Na2ClBr [R-3m, No. 166] by BEEF-vdW => mean atomic volume 25.4 Å3/atom
MgHfRuAu [F-43m] by HSE06 hybrid DFT => heat of formation -0.46 eV/atom
In4AlAs2NSb2 [Cm] by GAM (remark: doubtful: it includes the strain energy of another functional's geometry) => heat of formation 0.25 eV/atom
BaGeS2 [Pm] by PET-OMAD-S (machine-learned potential) => K0 42 GPa
Sr2AuAs [R-3m, No. 166] by PET-OMat-S (machine-learned potential) => mean atomic volume 33.4 Å3/atom
Ca3SeC3 [Cmmm, No. 65], +1% uniaxial strain parallel to [010] by r2SCAN meta-GGA => calculated minimum direct band gap 0.672 eV
CuGaGe [F-43m] by DFT-LDA => density of states N(E) averaged over approximately EF ± 0.2 eV 0.317 states/eV per atom, average band velocity magnitude at EF 11.22 10⁵ m/s, Voigt–Reuss–Hill shear modulus 28.20 GPa, modulus of elasticity (Hill average) 77.63 GPa, C11 134.0 GPa, C12 90.28 GPa
Pb4SeS2Te [C2/m, No. 12] by DFT (PBEsol) (remark: doubtful) => mh* (harmonic average over directions) 0.105 m_e
L21 VMn2Si, P = 7.5 GPa by HISS (remark: without LO-TO splitting) => maximum zone-center phonon frequency (no LO-TO splitting) 413 1/cm
Pb3GeS3Se [R3m, No. 160], with the lattice vectors of Pb3SnS3Se by HISS => calculated E_gap 1.21 eV
CuInTe2 [I-42d], -2% uniaxial strain along [100] by HISS => calculated E_gap 1.42 eV [expt.: unstrained CuInTe2 (I-42d): band gap = 0.96 eV (approximate)]
Na2HfCl4Br2 [I4/m, No. 87] by r2SCAN meta-GGA (remark: doubtful) => conduction-band effective mass 3.24 m_e